First-principles data

Within binary-encounter-Bethe (BEB) theory on G0W0 levels//ωB97X-D3(BJ), gaseous SnMeCl2 (name: dichloro(methyl)tin) (remark: not checked against measurements) is found to have a total electron-impact ionization cross section at 70 eV of 14.3 Å², a total electron-impact ionization cross section at 100 eV of 13.4 Å², a total electron-impact ionization cross section at 200 eV of 10.1 Å², a total electron-impact ionization cross section at 500 eV of 5.69 Å² and a total electron-impact ionization cross section at 1000 eV of 3.39 Å².
Within r2SCAN+rVV10 with HSE06 band edges, a calcium dopant on a zinc site (CaZn) in TeZn is found to have an only stable charge state of 0.00 e.
The magnesium-nitrogen pair (MgHf–NO) in HfO$_{4}$Zr [Pc, no. 7] (polar o-phase, alternating Hf/Zr (001) layers, q = -1, 3-coordinate O site, defect point group C1) was studied in RPBE at r2SCAN's lattice, where its N–O bond length at the defect equals 1.526 Å.
Within rev-vdW-DF2, CH$_{2}$CCH adsorbed on the O-precovered (13.0 nm⁻²), Ni/Si-terminated NiSi(111) surface (surface cell area 1.16 nm²) (remark: the surface itself rearranges; the layer rearranges into a lower form than its reference; an adsorbed state may be short-lived; the layer has a lower arrangement that the search missed; may include a further rebuilding of the surface) is found to have a sum of net atomic Bader charges over the adsorbate of -1.96 e, a Δφ on adsorption of -0.24 eV and a largest harmonic frequency of the adsorbed species of 2976 cm^-1.
MoCl$_{5}$ adsorbed on a bare GaAs(110) slab (non-dissociative adsorption, θ = 0.74 nm⁻²) was studied in RPBE-D3//r2SCAN+rVV10 (remark: the same calculation in r2SCAN+rVV10 missed its lab check; partly dissociated, with a bond stretched by over 18%), where its adsorption energy E$_{ads}$ (negative = exothermic) equals -1.68 eV.
A beryllium dopant on a carbon site (BeC) in CNb [Fm$\bar{3}$m, no. 225] was studied in RPBE on r2SCAN geometries (remark: not checked against measurements; the ideal crystal is unstable in this method), where its solution energy of Be relative to bulk Be and diamond equals 1.45 eV.
Within HSE06-D3(BJ)//r2SCAN+rVV10, the reaction Si-H* + Al(acac)3 → Si-Al(acac)2* + Hacac (ligand exchange on a hydrogen-ended surface) on Si(100)-(2×1), with one H on each dimer atom (1.18 nm² cell) (remark: not checked against measurements) is found to have an E$_{ads}$ before reaction (negative = bound) of -0.85 eV, an energy of reaction ΔE$_{r}$ (reactants and products both separated) of 0.92 eV and a reaction energy from isolated reactants to adsorbed products (before desorption) of 1.18 eV.
scission of SiH$_{3}$N(CH$_{3}$)$_{2}$* into N(CH$_{3}$)$_{2}$* and SiH$_{3}$* on Si-terminated MoSi$_{2}$ (112) in its tetragonal form, precovered with 14.5 F atoms per nm² (surface cell area 1.24 nm²) was studied in r2SCAN+rVV10//rev-vdW-DF2 (remark: the same calculation in rev-vdW-DF2 missed its lab check on clean surfaces' barriers; the surface itself rearranges; the layer has a lower arrangement that the search missed; the barrier may be too high, as the path starts above the reactants' lowest state; the layer rearranges into a higher form than its reference, and a lower one may exist; may include a further rebuilding of the surface), where its forward activation barrier from the adsorbed reactant equals 2.85 eV.
an isolated W adatom on Al(111) with 25% Ge in the top layer was studied in r2SCAN+rVV10 (remark: functionals disagree on its spin; the added element's arrangement is assumed), where its distance to the closest Ge atom at the transition state for the easiest surface hop equals 2.43 Å, its h$_{TS}$ of the easiest hop (zero at the clean surface's outermost atom) equals 1.79 Å and its adatom spin moment magnitude (Hirshfeld) at the lowest-barrier hopping saddle point equals 1.39 Bohr magnetons.
the reaction AlH2(N(CH3)2)* → AlH2* + N(CH3)2* on Al/Cu-terminated η2-CuAl(001) (axes b < c < a) was studied in harmonic transition-state theory on optB88-vdW//rev-vdW-DF2 (remark: the same calculation in rev-vdW-DF2 missed its lab check on barriers), where its lg(k$_{fwd}$/s⁻¹) at 200 °C equals 2.1, its lg(k$_{fwd}$/s⁻¹) at 300 °C equals 4.0, its lg(k$_{fwd}$/s⁻¹) at 400 °C equals 5.4, its log10 of the reverse rate coefficient in s⁻¹ per surface site at 300 °C, for unit coverages of the reacting species equals 7.5 and its common logarithm of the reaction probability per molecule striking the surface from the gas at 300 °C equals 0.0.
Within hybrid DFT (HSE06), F on O's site next to Zn on Sn's site in rutile SnO2 [P42/mnm] (charge 0, spin 1/2, about Cs symmetry, nucleus: Sn with 6 O at 2.06 to 2.07 Å, 4.81 Å from the atom with the most spin, mean of 2 alike) (remark: the isotropic part lacks core polarization) is found to have a smallest-magnitude principal value of the ¹¹⁹Sn hyperfine tensor of 10.4 MHz, an intermediate-magnitude principal component of the tin-119 hyperfine interaction of 12.7 MHz and a largest-magnitude principal value of the ¹¹⁹Sn hyperfine tensor of 12.8 MHz.
The reaction GaMe3 → GaMe2* + Me* (dissociative adsorption) on bare Ge(100) surface with buckled (asymmetric) dimers ordered p(2×2) (1.28 nm² surface cell) was studied in r2SCAN+rVV10, where its ZPE correction to the adsorption energy of the unreacted adsorbed state equals 0.05 eV and its zero-point vibrational energy (ZPVE) correction to the reaction energy of the product relative to the separated reactants equals 0.07 eV.
a dangling bond on an In atom bonded to two P and one O, close to the interface of In-terminated InP(001) with Al$_{2}$O$_{3}$ (0.5 Å into the InP from interface 1, the upper cation-terminated (001) face of InP against Al2O3, total charge 0, reaction: In• + H2 → In-H + H) was studied in DFT (r2SCAN) (remark: one path at one site in one model; not checked against measurements), where its reaction energy at infinite separation of reactants and products equals 1.87 eV.
Within DFT (r2SCAN), HfOsP [P-62m] (remark: not checked against measurements; the lattice has imaginary phonons at 295 K in one or more functionals) is found to have a P s-orbital share of the PDOS at E$_{F}$ of 2 %, a P p-orbital share of the PDOS at E$_{F}$ of 10 % and a P d contribution to the projected density of states at the Fermi level of 2 %.
Within HSE06 + one-dimensional multiphonon theory, N on O's site next to a vacancy of Zn in wurtzite ZnO [P63mc] (net spin 1 μB at charge 0 and 2 μB at charge -1, in a metastable form at charge 0) (remark: one charge is never the lowest (negative U); may be a broken-symmetry spin state; from an extrapolated curve; near or past the s-wave limit, so it only shows fast capture; such values missed their lab check badly, and real capture can be far faster) is found to have a σ$_{p}$ (direct multiphonon, 300 K, q = -1) of 7.6e-13 cm², a σ$_{p}$ (direct multiphonon, 150 K, q = -1) of 1.4e-12 cm², a σ$_{p}$ (direct multiphonon, 450 K, q = -1) of 5.4e-13 cm², a nonradiative hole capture coefficient at 300 K, direct multiphonon emission, for a centre initially in charge state -1 of 6.8e-06 cm³/s and an activation energy of the hole capture cross section near 300 K for charge state -1 of -0.02 eV.
an isolated slab with 12 metal-atom layers built from bulk ferroelectric Pca21 ZrO$_{2}$ in the (011) orientation (polar axis [001], no adsorbates) was studied in one-shot HSE06 on r2SCAN+rVV10 orbitals and geometries (remark: not checked against measurements; it may have no barrier to the lower form; only metastable; the k-mesh can miss a band edge), where its ionisation potential at the positive polar surface equals 4.69 eV, its IP (P⁻ surface) equals 7.01 eV, its EA (positive polar face) equals 1.54 eV, its EA of the negatively polarized surface equals 3.86 eV and its calculated E$_{g}$ (counting any surface states) equals 3.15 eV.